Simulation summary

Compound & System & Theory & Remark & Effective coordination number (ECN) of Ge & Average length of bonds to Ge [Å] & Effective coordination number (ECN) of Zr & Average length of bonds to Zr [Å] & Effective coordination number (ECN) of O & Average length of bonds to O [Å] \\
\hline
monoclinic (P21/c) ZrO2 with Ge on 6.25% of the cation sites & clamped to the polar phase's (111) plane at -2% biaxial strain, in its own lowest orientation, one quasi-random Zr30Ge2O64 cell & r²SCAN+rVV10 & the monoclinic phase is strongly distorted & 5.3 & 1.895 & 6.2 & 2.120 & 3.1 & 2.102 \\